Computed values

[WC] Ba2ZnAsP [Ima2]: energy relative to the composition-weighted average of Ba2ZnAs2 and Ba2ZnP2 in their Ibam forms = 3.161 meV/atom